Calculated properties

NbGeAs [P4/nmm], neutral native Ge interstitial (Ge(i)), 24-atom cell by HSE06 hybrid DFT → density of states within about 0.4 eV of the Fermi level 0.295 states/eV per atom
KNbO3 [Pm], Nb-site Ir (Ir(Nb)), 1 in 6 by HSE06 hybrid DFT (remark: doubtful: the cell isn't fully relaxed) → calculated widest gap near the Fermi level 1.600 eV, calculated gap between filled and empty levels 1.600 eV, net spin moment of the cell 2 μB, largest spin moment on one atom 0.878 μB
Sn5STe4 [R-3m], (11-20) surface, 8.8 Å film by r2SCAN meta-GGA → ionization energy 4.6 eV
AlB3N4 (11-20) surface [R3m], 4.0 Å film by HSE06 hybrid DFT → surface energy 2.0 J/m²
Cr3Pd [Pm-3n] by DFT (PBEsol) → volume 12 Å³ per atom
CoCu3 [C2/m], (010) surface, 7.4 Å film by DFT (PBEsol) → surface energy 2.2 J/m²
Ag2Cu2TeO6 (010) surface [C2/m], 8.8 Å film by HSEsol (remark: not the ground state) → magnetic moment 0.2 μB per atom
cubic SrTiO3 [Pm-3m] by DFT (PBEsol) → lattice constant a 3.896 Å, density 5.153 g/cm³, mean distance to the nearest neighbour 2.109 Å, mean distance from Sr to its 12 nearest neighbours 2.755 Å; vs experiment: a = 3.904 Å (cubic perovskite), density 5.13 g/cm³ (specific gravity)
Mg2Sn3ZnO6 [Pm] by HSE06+D3(BJ) → calculated widest gap near the Fermi level 1.843 eV, calculated gap between filled and empty levels 1.843 eV
Sr6Zn5Al [P2/m] by r2SCAN meta-GGA → density of states within about 0.4 eV of the Fermi level 0.659 states/eV per atom
CaAu2AgAl2 (11-20) surface [P-3m1], 8.9 Å film by r²SCAN+SOC (remark: doubtful: it includes the strain energy of another functional's geometry) → surface energy 1.1 J/m²
LiCaBi [Pnma], (001) surface, 12.6 Å film by DFT (PBEsol) → mean distance to the nearest neighbour 2.923 Å, distance between the film's outermost nuclei 11.17 Å, shortest distance between two atoms 2.765 Å
WMoSe2Te2 [Pmm2], I substituting for Te (next to 3 W), 1 in 8 by r²SCAN+rVV10 → substitution energy 0.9 eV
Be4SbAsN6 [Cm] by r2SCAN meta-GGA → density 4.776 g/cm³, mean distance to the nearest neighbour 1.770 Å, lattice constant a 5.113 Å, lattice constant b 8.922 Å, lattice constant c 4.828 Å, β of the conventional cell 90.14 °
Zr3CoGe2 (100) surface [Pnma], 16.0 Å film by HSE06 hybrid DFT → density of states within about 0.2 eV of the Fermi level 0.503 states/eV per atom
MnIr3 [Pm-3m], (111) surface, 6.5 Å film by vdW-DF-cx (remark: doubtful: it includes the strain energy of another functional's geometry) → surface energy 3.3 J/m²
CaY2Cu2Al7 [R-3m], Ga substituting for Al (6-fold site), 1 in 28 by HSE06 hybrid DFT → substitution energy 0.0 eV
YScPd4Sn2 [R-3m], In substituting for Sn, 1 in 8 by HISS → density of states within about 0.4 eV of the Fermi level 0.348 states/eV per atom
BiInO3 (11-20) surface [R3c], 11.7 Å film by MACE-MPA-0 (machine-learned potential) → surface energy 0.8 J/m²
Y2Ru4BCP2 [C2/m] by PET-OMAD-S (machine-learned potential) → volume 14 Å³ per atom
Sr3AuSn3 [P-1], neutral Au-on-Sn antisite (next to 2 Sn), 28-atom cell, from the pure elements by HSE06 hybrid DFT (remark: doubtful: it includes the strain energy of another functional's geometry) → formation energy 0.5 eV
Ta6FeRu [C2/m] by MACE-MPA-0 (machine-learned potential) → volume 17 Å³ per atom
cubic GaN, Ga-site Cr (Cr(Ga)), 3.7% Cr by DD-RSH-CAM (remark: doubtful: the cells may be in different spin or electronic states, so their differences needn't come from the stated change) → calculated widest gap near the Fermi level 2.229 eV, calculated gap between filled and empty levels 2.229 eV; vs experiment: undoped GaN (zincblende, F-43m): band gap 3.3 eV (0 K, direct)
TiNiP (001) surface [Pnma], 6.9 Å film by PBEsol+DMFT → largest lasting moment of a d shell in the paramagnet 0.618 μB, largest instantaneous moment of a d shell 1.714 μB, mass enhancement of the quasiparticles 1.478
ZnCuSn2O6 [R3] by MS2 → magnetic moment 0.1 μB per atom
In3GaN4 [P-4m2], Ga-site B (B(Ga)), 1 in 8 by HSE06 hybrid DFT → calculated widest gap near the Fermi level 0.879 eV, calculated gap between filled and empty levels 0.879 eV
Ba8Ca (100) surface [I4/mmm], 19.1 Å film by DFT (PBEsol) → surface energy 0.4 J/m²
Cs2SnZn2Te4 [P-1], neutral native Sn interstitial (Sn(i)), 27-atom cell, from the pure elements by r²SCAN-L (remark: doubtful: it includes the strain energy of another functional's geometry) → formation energy 2.2 eV
GdSi (010) surface [Pnma], 7.7 Å film by r2SCAN meta-GGA → magnetic moment 3.8 μB per atom
Sn4SeTe3 (010) surface [P2/c], 8.8 Å film by optB88-vdW → calculated band gap 0.3 eV
PrIrGe [Pnma] by DFT (PBEsol) → calculated band gap 0.0 eV
Au2Ag3 [Immm], (001) surface, 7.2 Å film by r2SCAN meta-GGA → density of states within about 0.2 eV of the Fermi level 0.277 states/eV per atom